Relaxed structures from a DFT study of these cases:
- a C vacancy with 3 N in place of 3 Si beside it near the interface of SiO2 on the polar faces of 4H-SiC
- a C vacancy near the interface of SiO2 on the polar faces of 4H-SiC

They can include metastable forms and reference structures, such as a clean host or a free molecule. Learned potentials proposed many of the starting structures, and made any amorphous part.

A periodic cell (C90H8N3O63Si117, charge +5), relaxed in r2SCAN:
281
Lattice="11.0972 0 0 -0.4268 11.089 0 -0.8096 0.6209 25.9901" pbc="T T T"
C 4.046 4.626 0.512
C 3.157 7.62 0.627
C 7.946 1.036 0.737
C 4.917 1.625 0.651
C 0.956 5.295 0.729
C 6.145 6.856 0.708
C 8.263 9.021 0.704
C 10.835 0.107 0.763
C 1.869 2.376 0.768
C 9.996 3.043 0.791
C 7.016 3.884 0.787
C 9.174 6.061 0.818
C 0.17 8.283 0.814
C 5.289 9.807 0.791
C 2.301 10.554 0.762
Si 3.612 2.892 1.216
Si 2.743 5.851 1.156
Si 6.576 2.168 1.335
Si 5.72 5.126 1.284
Si 7.836 7.319 1.347
Si 4.862 8.075 1.323
Si 1.884 8.813 1.332
Si 7.02 10.314 1.252
Si 4.015 11.035 1.348
Si 1.44 0.653 1.367
Si 0.585 3.571 1.375
Si 8.723 4.311 1.381
Si -0.236 6.584 1.438
Si 9.966 9.496 1.367
Si 9.62 1.357 1.486
C 2.74 5.837 3.145
C 6.579 2.146 3.248
C 3.602 2.89 3.175
C 5.714 5.105 3.213
C 4.865 8.061 3.235
C 1.889 8.796 3.245
C 7.02 10.303 3.199
C 1.449 0.659 3.271
C 9.585 1.38 3.344
C 0.601 3.601 3.28
C 8.719 4.354 3.276
C -0.233 6.565 3.308
C 7.859 7.312 3.253
C 9.984 9.515 3.272
C 4.018 11.026 3.253
Si 6.159 0.418 3.833
Si 3.163 1.17 3.831
Si 5.292 3.383 3.822
Si 2.323 4.121 3.803
Si 4.437 6.332 3.825
Si 6.577 8.568 3.832
Si 3.59 9.293 3.849
Si 0.193 1.885 3.917
Si 8.287 2.629 3.871
Si 10.428 4.838 3.888
Si 7.42 5.588 3.853
Si 1.487 7.064 3.851
Si 9.567 7.798 3.884
Si 0.603 10.016 3.873
Si 8.708 10.742 3.891
C 6.155 0.412 5.76
C 3.161 1.162 5.772
C 0.183 1.883 5.826
C 8.288 2.631 5.787
C 5.292 3.374 5.77
C 2.321 4.122 5.755
C 10.425 4.841 5.793
C 7.422 5.588 5.781
C 4.45 6.332 5.775
C 1.486 7.061 5.78
C 9.569 7.797 5.787
C 6.574 8.567 5.767
C 3.591 9.284 5.776
C 0.605 10.016 5.795
C 8.702 10.748 5.804
Si 6.581 2.135 6.308
Si 3.578 2.888 6.328
Si 4.017 11.006 6.317
Si 1.461 0.647 6.405
Si 9.558 1.384 6.382
Si 0.617 3.619 6.378
Si 8.711 4.362 6.375
Si 5.72 5.098 6.38
Si 2.757 5.834 6.389
Si -0.23 6.572 6.369
Si 7.851 7.327 6.364
Si 4.876 8.064 6.384
Si 1.89 8.789 6.396
Si 9.991 9.519 6.393
Si 6.996 10.279 6.397
C 1.468 0.645 8.339
C 9.545 1.392 8.302
C 6.569 2.124 8.286
C 0.633 3.622 8.28
C 8.713 4.354 8.294
C 2.764 5.816 8.339
C -0.222 6.578 8.266
C 7.84 7.336 8.261
C 4.875 8.071 8.317
C 1.903 8.793 8.319
C 9.984 9.527 8.299
C 4.017 11.009 8.286
C 3.567 2.867 8.356
C 5.721 5.076 8.353
C 6.978 10.302 8.368
Si 4.856 1.633 8.587
Si 9.15 6.129 8.83
Si 7.848 0.941 8.903
Si 1.845 2.372 8.95
Si 10.031 3.111 8.851
Si 7.009 3.823 8.887
Si 4.016 4.571 8.935
Si 1.038 5.345 8.913
Si 6.155 6.833 8.91
Si 3.18 7.556 8.937
Si 0.181 8.301 8.906
Si 8.271 9.051 8.911
Si 2.347 10.511 8.948
Si -0.691 11.246 8.906
Si 5.26 9.799 8.969
N 1.717 2.361 10.735
C 10.046 3.1 10.722
C 9.14 6.149 10.688
C 6.986 3.607 10.816
C 1.05 5.324 10.834
C 6.152 6.797 10.811
C 0.173 8.313 10.805
C 8.207 9.119 10.813
C -0.686 11.271 10.798
N 7.784 1.141 10.937
C 3.191 7.549 10.854
C 5.117 9.896 10.935
C 2.502 10.527 10.887
C 4.015 4.463 11.003
Si 8.796 4.378 11.125
Si 1.507 0.712 11.361
Si 0.622 3.598 11.428
Si -0.264 6.575 11.422
Si 7.861 7.33 11.426
Si 1.889 8.802 11.448
Si 9.98 9.557 11.418
Si 9.644 1.467 11.501
Si 5.859 5.057 11.466
Si 2.685 5.894 11.537
Si 4.88 8.05 11.523
Si 6.911 10.335 11.494
C 7.025 2.32 11.572
N 3.947 10.736 11.555
C 3.749 3.511 11.936
C 8.758 4.386 12.841
C 6.67 2.184 13.027
C 4.02 10.958 13.094
C 1.477 0.735 13.18
C 3.654 3.003 13.184
C 5.871 5.132 13.288
C -0.277 6.565 13.32
C 7.913 7.308 13.307
C 1.874 8.823 13.3
C 10.021 9.596 13.271
C 7.037 10.316 13.328
C 9.605 1.479 13.432
C 0.579 3.641 13.367
C 2.778 5.912 13.41
C 4.933 8.069 13.437
Si 6.166 0.456 13.796
Si 3.175 1.121 13.77
Si 5.488 3.448 13.85
Si 7.68 5.494 13.848
Si 8.449 2.927 13.893
Si 10.22 4.839 13.875
Si 9.607 7.86 13.88
Si 0.628 10.091 13.871
Si 0.27 1.909 14.006
Si 4.575 6.325 13.976
Si 1.398 7.139 13.962
Si 6.676 8.554 14.006
Si 3.548 9.212 14.04
Si 8.748 10.804 13.961
Si 2.139 4.323 14.087
C 8.751 4.436 15.179
O 5.976 0.658 15.383
O 3.054 1.063 15.398
H 1.223 7.202 15.405
O 5.521 3.53 15.468
O 9.56 7.989 15.493
O 0.722 10.302 15.486
O 0.565 1.749 15.607
O 4.849 6.102 15.559
O 7.022 8.609 15.608
O 3.333 8.959 15.636
O 8.745 10.563 15.57
O 1.922 4.484 15.673
Si 1.631 0.622 16.183
Si 8.521 9.058 16.176
H 8.736 4.421 16.266
Si 5.209 4.804 16.491
Si 6.229 0.797 17.022
O 2.507 6.722 17.033
Si 2.414 5.118 17.134
Si 3.085 8.243 17.123
O 7.55 1.719 17.188
O 3.87 4.441 17.294
O 6.312 5.156 17.584
O 6.03 10.392 17.612
O 4.942 1.533 17.678
O 8.842 9.011 17.715
O 1.785 0.448 17.766
O 4.547 8.179 17.762
O 10.039 1.504 17.946
O 2.038 9.082 18.006
Si 8.61 2.127 18.365
O 1.531 4.596 18.357
H -0.318 1.761 18.508
O 8.732 3.756 18.453
Si 5.625 9.097 18.537
O 8.981 6.475 18.615
Si 8.444 7.982 18.913
O 6.829 8.091 18.908
Si 1.506 10.328 18.913
Si 4.577 2.224 19.124
O 3.006 2.595 19.239
Si 5.92 5.034 19.219
O 5.483 3.503 19.416
Si 8.74 5.072 19.421
H 4.868 5.977 19.586
O 0.07 10.102 19.601
O 8.058 1.469 19.741
Si 1.906 3.684 19.679
O 4.978 9.627 19.892
O 0.528 2.955 20.148
O 7.267 5.255 20.072
O 2.565 10.617 20.107
O 4.986 1.162 20.246
O 9.102 8.557 20.248
O 9.84 4.854 20.57
Si 4.11 10.757 20.63
Si -0.992 9.71 20.781
O 2.438 4.621 20.901
Si 8.618 1.16 21.236
O 9.215 10.985 21.228
Si -0.524 3.581 21.26
O 9.497 2.464 21.665
O 1.046 6.686 21.752
O -0.2 9.046 22.03
O 7.334 0.921 22.206
Si 1.633 5.235 22.183
O 4.532 10.64 22.184
O 0.392 4.191 22.467
Si 0.195 7.654 22.734
Si 5.61 11.499 23.057
O 9.963 6.819 23.204
O 2.5 5.486 23.529
O 5.188 1.528 23.828
O 1.134 7.933 24.036
O 8.817 4.477 24.115
O 4.129 3.694 24.24
O 9.739 2.031 24.31
O 5.068 5.983 24.324
O 3.933 8.187 24.275
O 6.682 8.224 24.293
O 2.396 10.13 24.347
O 8.701 10.364 24.336
O 6.145 10.635 24.307
O -0.016 11.232 24.336
O 2.589 1.603 24.384
Si 9.585 5.894 24.462
Si 3.669 5.165 24.598
Si 4.061 2.193 24.737
Si 2.434 8.567 24.748
Si 5.312 7.508 24.813
Si 7.307 9.658 24.824
Si 1.484 11.323 24.894
Si 9.615 11.624 24.87
Si 8.778 3.125 25.035
O 7.423 2.141 25.337
O -0.105 5.668 25.299
O 8.562 6.785 25.375
H 0.976 3.009 25.662
H 6.235 4.495 25.681
H -0.659 8.851 25.707
H 4.447 10.436 25.687

A periodic cell (C90H8N3O63Si117, charge +6, net moment 1 μB), relaxed in r2SCAN:
281
Lattice="11.0972 0 0 -0.4268 11.089 0 -0.8096 0.6209 25.9901" pbc="T T T"
C 4.038 4.624 0.512
C 4.915 1.623 0.65
C 3.161 7.62 0.621
C 7.947 1.031 0.729
C 0.936 5.273 0.705
C 6.158 6.848 0.705
C 8.272 9.02 0.699
C 10.839 0.104 0.757
C 1.87 2.375 0.765
C 9.993 3.03 0.78
C 7.01 3.877 0.78
C 9.191 6.033 0.78
C 0.18 8.284 0.806
C 5.293 9.805 0.786
C 2.305 10.556 0.757
Si 3.612 2.89 1.222
Si 2.752 5.866 1.169
Si 6.571 2.162 1.337
Si 5.718 5.124 1.291
Si 4.868 8.079 1.327
Si 1.894 8.823 1.336
Si 7.018 10.315 1.254
Si 4.017 11.036 1.35
Si 1.442 0.65 1.369
Si 0.574 3.552 1.383
Si 8.718 4.288 1.38
Si 7.835 7.341 1.359
Si 9.969 9.504 1.371
Si 9.618 1.347 1.487
Si -0.227 6.616 1.459
C 2.736 5.838 3.142
C 6.58 2.144 3.246
C 3.603 2.89 3.175
C 5.713 5.103 3.211
C 7.866 7.309 3.249
C 4.867 8.06 3.232
C 1.892 8.797 3.243
C 7.022 10.301 3.196
C 1.451 0.659 3.269
C 9.587 1.379 3.34
C 0.6 3.601 3.276
C 8.72 4.353 3.268
C -0.234 6.565 3.305
C 9.987 9.515 3.27
C 4.02 11.025 3.251
Si 6.159 0.417 3.838
Si 3.165 1.169 3.835
Si 5.292 3.381 3.827
Si 2.324 4.119 3.807
Si 4.439 6.332 3.831
Si 6.577 8.569 3.837
Si 0.194 1.882 3.921
Si 8.287 2.625 3.873
Si 10.427 4.834 3.891
Si 7.419 5.584 3.856
Si 1.492 7.069 3.859
Si 9.567 7.805 3.894
Si 3.593 9.294 3.854
Si 0.606 10.019 3.878
Si 8.709 10.743 3.895
C 6.156 0.411 5.76
C 3.163 1.162 5.771
C 0.184 1.884 5.824
C 8.289 2.631 5.784
C 5.293 3.374 5.769
C 2.321 4.122 5.752
C 10.425 4.842 5.79
C 7.423 5.588 5.778
C 4.45 6.332 5.774
C 1.486 7.061 5.779
C 9.57 7.798 5.787
C 6.576 8.566 5.766
C 3.592 9.284 5.776
C 0.606 10.017 5.795
C 8.703 10.748 5.803
Si 6.582 2.134 6.312
Si 3.579 2.887 6.333
Si 4.018 11.006 6.322
Si 1.463 0.647 6.41
Si 9.559 1.384 6.385
Si 0.618 3.62 6.381
Si 8.712 4.361 6.378
Si 5.72 5.097 6.385
Si 2.757 5.833 6.394
Si -0.23 6.572 6.374
Si 7.851 7.326 6.368
Si 4.877 8.063 6.389
Si 1.891 8.79 6.401
Si 9.992 9.52 6.399
Si 6.997 10.279 6.402
C 1.468 0.646 8.338
C 9.545 1.393 8.301
C 6.569 2.125 8.285
C 0.634 3.622 8.278
C 8.714 4.354 8.292
C 2.765 5.816 8.338
C -0.221 6.578 8.266
C 7.841 7.336 8.261
C 4.876 8.071 8.316
C 1.903 8.792 8.318
C 9.985 9.527 8.299
C 4.017 11.009 8.286
C 3.567 2.868 8.354
C 5.721 5.076 8.352
C 6.978 10.303 8.368
Si 4.856 1.633 8.588
Si 9.151 6.129 8.832
Si 7.849 0.943 8.907
Si 10.032 3.111 8.852
Si 7.011 3.823 8.888
Si 4.016 4.57 8.94
Si 1.039 5.345 8.916
Si 6.155 6.833 8.913
Si 3.18 7.556 8.94
Si 0.182 8.301 8.91
Si 8.271 9.051 8.914
Si -0.69 11.246 8.908
Si 1.845 2.373 8.952
Si 5.261 9.799 8.971
Si 2.347 10.511 8.95
N 1.718 2.362 10.734
C 10.048 3.1 10.722
C 9.139 6.149 10.688
C 6.983 3.605 10.817
C 1.05 5.325 10.834
C 6.152 6.797 10.811
C 0.172 8.314 10.806
C 8.207 9.119 10.813
C -0.687 11.271 10.798
N 7.781 1.146 10.936
C 3.191 7.55 10.854
C 5.117 9.897 10.936
C 2.502 10.529 10.887
C 4.013 4.467 11.001
Si 8.8 4.379 11.128
Si 1.508 0.713 11.363
Si 0.624 3.599 11.431
Si -0.264 6.576 11.425
Si 7.86 7.33 11.429
Si 9.98 9.557 11.421
Si 9.648 1.468 11.505
Si 5.856 5.059 11.47
Si 2.684 5.896 11.541
Si 4.879 8.05 11.527
Si 1.889 8.803 11.451
Si 6.91 10.331 11.499
C 7.027 2.32 11.572
N 3.948 10.736 11.556
C 3.752 3.51 11.934
C 8.757 4.387 12.843
C 6.665 2.181 13.018
C 4.02 10.959 13.091
C 1.476 0.737 13.18
C 3.657 2.998 13.175
C 5.87 5.134 13.289
C -0.279 6.567 13.322
C 7.912 7.308 13.309
C 1.873 8.824 13.301
C 10.021 9.597 13.273
C 7.038 10.315 13.329
C 9.605 1.479 13.433
C 0.577 3.642 13.367
C 2.777 5.914 13.413
C 4.932 8.07 13.438
Si 6.166 0.453 13.797
Si 3.175 1.119 13.771
Si 5.489 3.451 13.848
Si 8.455 2.93 13.896
Si 10.218 4.842 13.878
Si 7.678 5.495 13.851
Si 9.606 7.861 13.884
Si 0.627 10.092 13.874
Si 0.271 1.91 14.01
Si 4.573 6.326 13.981
Si 1.396 7.143 13.967
Si 6.676 8.553 14.01
Si 3.547 9.211 14.043
Si 8.748 10.803 13.965
Si 2.127 4.334 14.095
C 8.749 4.437 15.181
O 5.974 0.66 15.381
O 3.055 1.065 15.397
H 1.221 7.205 15.41
O 5.518 3.527 15.465
O 9.559 7.992 15.496
O 0.721 10.305 15.488
O 0.566 1.752 15.608
O 4.847 6.1 15.561
O 7.022 8.609 15.611
O 3.332 8.956 15.637
O 8.743 10.565 15.572
O 1.91 4.489 15.679
Si 1.631 0.624 16.186
Si 8.52 9.06 16.181
H 8.734 4.419 16.268
Si 5.205 4.801 16.493
Si 6.228 0.796 17.022
O 2.505 6.722 17.036
Si 2.411 5.12 17.141
Si 3.085 8.243 17.127
O 7.547 1.721 17.185
O 3.865 4.435 17.291
O 6.31 5.152 17.584
O 6.03 10.391 17.611
O 4.941 1.531 17.679
O 8.841 9.014 17.72
O 1.785 0.452 17.767
O 4.547 8.179 17.762
O 10.033 1.497 17.943
O 2.037 9.084 18.006
Si 8.608 2.128 18.361
O 1.531 4.597 18.366
H -0.32 1.751 18.502
O 8.736 3.756 18.451
Si 5.625 9.097 18.537
O 8.98 6.476 18.615
Si 8.443 7.982 18.915
O 6.828 8.091 18.911
Si 1.504 10.33 18.91
Si 4.577 2.223 19.125
O 3.005 2.591 19.243
Si 5.918 5.034 19.219
O 5.481 3.503 19.418
Si 8.738 5.073 19.417
H 4.867 5.977 19.585
O 0.066 10.107 19.597
O 8.053 1.473 19.74
Si 1.906 3.679 19.681
O 4.978 9.628 19.893
O 7.266 5.253 20.072
O 2.56 10.617 20.108
O 4.985 1.163 20.25
O 0.527 2.953 20.157
O 9.101 8.557 20.252
O 9.836 4.857 20.571
Si 4.105 10.757 20.624
Si -0.996 9.717 20.772
O 2.438 4.612 20.911
Si 8.614 1.163 21.231
O 9.212 10.989 21.231
Si -0.53 3.582 21.257
O 9.49 2.467 21.671
O 1.053 6.688 21.75
O -0.201 9.057 22.027
O 7.334 0.922 22.21
Si 1.628 5.231 22.18
O 4.522 10.639 22.183
O 0.377 4.202 22.473
Si 0.202 7.665 22.717
Si 5.607 11.492 23.047
O 9.962 6.826 23.187
O 2.482 5.48 23.541
O 5.194 1.514 23.844
O 1.134 7.938 24.03
O 8.808 4.471 24.111
O 4.137 3.693 24.242
O 9.741 2.026 24.305
O 5.066 5.98 24.324
O 3.943 8.191 24.275
O 6.706 8.201 24.303
O 2.406 10.133 24.347
O 8.706 10.356 24.335
O 6.141 10.612 24.293
O -0.011 11.223 24.332
O 2.586 1.609 24.382
Si 9.576 5.883 24.415
Si 3.666 5.162 24.59
Si 4.062 2.19 24.732
Si 2.44 8.569 24.735
Si 5.318 7.503 24.805
Si 7.311 9.654 24.813
Si 1.489 11.324 24.886
Si 9.62 11.617 24.861
Si 8.773 3.109 25.025
O 7.42 2.13 25.333
O -0.13 5.737 25.308
O 8.583 6.781 25.383
H 0.977 3.008 25.658
H 6.226 4.486 25.674
H -0.651 8.849 25.7
H 4.45 10.435 25.681

A periodic cell (C90H8N3O63Si117, charge +4, net moment 1 μB), relaxed in r2SCAN:
281
Lattice="11.0972 0 0 -0.4268 11.089 0 -0.8096 0.6209 25.9901" pbc="T T T"
C 4.05 4.657 0.507
C 3.158 7.651 0.628
C 7.947 1.066 0.74
C 4.92 1.655 0.65
C 0.96 5.327 0.731
C 6.145 6.889 0.707
C 8.264 9.052 0.708
C 10.837 0.138 0.767
C 1.872 2.407 0.766
C 9.998 3.075 0.791
C 7.019 3.915 0.788
C 9.173 6.093 0.819
C 0.17 8.315 0.814
C 5.29 9.84 0.793
C 2.303 10.586 0.762
Si 3.614 2.922 1.216
Si 2.744 5.879 1.155
Si 6.58 2.198 1.338
Si 5.724 5.158 1.284
Si 7.84 7.347 1.346
Si 4.864 8.108 1.325
Si 1.884 8.844 1.333
Si 7.021 10.346 1.258
Si 1.444 0.685 1.37
Si 0.59 3.604 1.374
Si 8.726 4.343 1.382
Si -0.237 6.61 1.433
Si 9.969 9.526 1.371
Si 4.017 11.067 1.352
Si 9.621 1.388 1.488
C 2.741 5.871 3.139
C 6.58 2.176 3.248
C 3.606 2.924 3.171
C 5.717 5.141 3.206
C 7.862 7.346 3.247
C 4.865 8.098 3.232
C 1.89 8.832 3.244
C 7.019 10.336 3.201
C 1.453 0.695 3.272
C 9.587 1.412 3.341
C 0.605 3.634 3.274
C 8.723 4.383 3.273
C -0.233 6.595 3.302
C 9.986 9.549 3.272
C 4.017 11.061 3.253
Si 6.156 0.449 3.843
Si 3.167 1.206 3.838
Si 5.297 3.418 3.821
Si 2.326 4.155 3.802
Si 7.427 5.621 3.849
Si 4.439 6.369 3.823
Si 1.484 7.098 3.844
Si 6.579 8.599 3.833
Si 0.194 1.921 3.915
Si 8.288 2.66 3.873
Si 10.432 4.868 3.888
Si 9.569 7.83 3.881
Si 3.591 9.329 3.853
Si 0.604 10.053 3.874
Si 8.708 10.775 3.895
C 2.326 4.16 5.748
C 6.146 0.44 5.77
C 3.165 1.206 5.782
C 0.182 1.921 5.816
C 8.287 2.659 5.779
C 5.301 3.414 5.753
C 10.431 4.869 5.794
C 7.434 5.622 5.765
C 4.45 6.373 5.762
C 1.48 7.099 5.761
C 9.574 7.833 5.781
C 6.577 8.597 5.76
C 3.588 9.324 5.781
C 0.606 10.06 5.796
C 8.701 10.781 5.802
Si 6.579 2.166 6.316
Si 3.597 2.939 6.332
Si 4.009 11.042 6.346
Si 1.459 0.698 6.401
Si 9.557 1.418 6.387
Si 0.627 3.649 6.378
Si 8.713 4.387 6.377
Si 5.731 5.141 6.368
Si 2.753 5.88 6.378
Si -0.23 6.603 6.365
Si 7.857 7.357 6.359
Si 4.88 8.102 6.381
Si 1.884 8.821 6.387
Si 9.991 9.555 6.394
Si 6.995 10.306 6.407
C 1.458 0.71 8.343
C 9.542 1.422 8.285
C 6.565 2.145 8.256
C 3.612 2.949 8.345
C 0.651 3.644 8.299
C 8.714 4.369 8.286
C 5.739 5.129 8.291
C 2.752 5.874 8.296
C -0.228 6.598 8.259
C 7.855 7.366 8.252
C 4.878 8.115 8.318
C 1.884 8.821 8.299
C 9.989 9.563 8.298
C 6.978 10.326 8.351
C 3.976 11.043 8.362
Si 4.868 1.68 8.616
Si 9.146 6.138 8.831
Si 1.923 2.429 8.909
Si 10.034 3.126 8.858
Si 6.987 3.842 8.874
Si 4.043 4.693 8.939
Si 1.045 5.378 8.904
Si 6.169 6.868 8.893
Si 3.176 7.601 8.92
Si 0.168 8.316 8.903
Si 8.273 9.079 8.908
Si 2.256 10.527 8.946
Si 10.389 11.292 8.907
Si 7.842 0.968 8.954
Si 5.273 9.84 8.97
C 10.079 3.108 10.73
N 4.077 4.836 10.72
C 9.143 6.136 10.688
N 2.085 10.457 10.72
C 6.977 3.667 10.772
C 1.077 5.353 10.822
C 6.178 6.823 10.787
C 3.179 7.618 10.834
C 0.156 8.296 10.805
C 8.242 9.108 10.811
C -0.725 11.305 10.803
C 7.782 1.122 10.921
C 2.037 2.412 10.956
C 5.193 9.868 10.985
Si 8.73 4.363 11.113
Si 5.741 5.058 11.331
Si 1.423 0.558 11.4
Si 2.793 5.863 11.416
Si -0.273 6.569 11.411
Si 7.868 7.324 11.41
Si 1.856 8.815 11.403
Si 9.982 9.552 11.416
Si 9.574 1.473 11.501
N 6.829 2.23 11.487
Si 0.554 3.704 11.507
Si 4.894 8.013 11.518
Si 7.025 10.382 11.501
C 4.409 10.697 11.821
C 2.981 2.697 11.886
C 8.739 4.353 12.831
C 6.665 2.19 13.04
C 3.506 2.812 13.125
C 1.462 0.603 13.214
C 5.774 5.066 13.178
C 4.093 10.883 13.19
C 2.797 5.838 13.326
C -0.289 6.53 13.315
C 7.888 7.264 13.299
C 1.885 8.802 13.274
C 10.005 9.547 13.277
C 0.53 3.629 13.408
C 4.936 8.011 13.433
C 7.05 10.278 13.352
C 9.596 1.458 13.46
Si 5.357 3.377 13.713
Si 3.154 0.989 13.825
Si 7.609 5.433 13.791
Si 6.264 0.477 13.858
Si 8.367 2.895 13.881
Si 10.154 4.813 13.893
Si 4.559 6.254 13.929
Si 1.417 7.077 13.889
Si 9.585 7.807 13.875
Si 0.597 10.002 13.91
Si 0.247 1.859 14.012
Si 6.678 8.516 14.011
Si 8.754 10.78 13.973
Si 2.12 4.283 14.055
Si 3.564 9.111 14.056
C 8.654 4.406 15.164
O 5.346 3.461 15.346
H 1.318 7.14 15.339
O 6.052 0.662 15.433
O 3.059 0.903 15.445
O 4.836 6.043 15.521
O 9.553 7.946 15.492
O 0.677 10.209 15.532
O 0.596 1.694 15.608
O 1.953 4.471 15.647
O 7.019 8.575 15.621
O 3.321 8.901 15.648
O 8.756 10.527 15.584
Si 1.606 0.532 16.207
H 8.615 4.429 16.249
Si 8.523 9.02 16.175
Si 5.173 4.712 16.414
Si 6.261 0.795 17.066
Si 2.416 5.08 17.12
O 2.504 6.686 17.055
Si 3.088 8.201 17.14
O 7.58 1.714 17.229
O 3.868 4.405 17.3
O 6.319 4.997 17.494
O 4.962 1.544 17.686
O 8.849 8.989 17.717
O 6.035 10.389 17.663
O 4.556 8.162 17.766
O 1.346 11.488 17.792
O 10.071 1.461 17.982
O 2.049 9.042 18.034
O 1.522 4.552 18.337
Si 8.654 2.12 18.385
H -0.282 1.726 18.536
O 8.805 3.745 18.452
O 9.011 6.471 18.624
Si 5.628 9.074 18.556
Si 8.453 7.97 18.919
O 6.837 8.068 18.913
Si 1.508 10.286 18.937
Si 4.569 2.206 19.137
Si 5.924 4.988 19.133
O 2.994 2.563 19.258
Si 8.759 5.062 19.412
H 4.897 5.977 19.439
O 5.454 3.49 19.46
O 0.069 10.068 19.618
Si 1.901 3.67 19.675
O 8.078 1.49 19.765
O 4.972 9.58 19.919
O 7.261 5.231 19.998
O 2.564 10.58 20.133
O 4.987 1.124 20.236
O 0.52 2.955 20.159
O 9.09 8.552 20.263
O 9.823 4.853 20.598
Si 4.113 10.726 20.645
Si -0.999 9.7 20.797
O 2.433 4.629 20.882
O 9.216 10.983 21.237
Si 8.628 1.164 21.257
Si -0.522 3.585 21.279
O 9.513 2.46 21.695
O 1.049 6.695 21.749
O -0.204 9.05 22.047
O 7.335 0.928 22.212
Si 1.643 5.244 22.175
O 4.543 10.634 22.198
O 0.407 4.199 22.471
Si 0.202 7.656 22.744
Si 5.61 11.514 23.067
O 9.969 6.826 23.202
O 2.518 5.499 23.512
O 5.179 1.55 23.814
O 1.147 7.939 24.037
O 8.818 4.498 24.11
O 4.145 3.721 24.242
O 9.741 2.061 24.317
O 5.072 6.018 24.32
O 3.935 8.219 24.275
O 6.68 8.261 24.289
O 2.384 10.154 24.341
O 8.7 10.397 24.338
O 6.146 10.67 24.326
O -0.016 11.265 24.336
O 2.593 1.631 24.382
Si 9.584 5.913 24.47
Si 3.679 5.192 24.599
Si 4.065 2.22 24.74
Si 5.314 7.541 24.816
Si 2.436 8.594 24.755
Si 7.311 9.688 24.835
Si 1.484 11.353 24.898
Si 9.616 11.654 24.88
Si 8.777 3.153 25.04
O 7.421 2.173 25.335
O -0.102 5.684 25.295
O 8.557 6.807 25.367
H 0.978 3.038 25.66
H 6.239 4.524 25.682
H -0.66 8.886 25.707
H 4.446 10.471 25.689
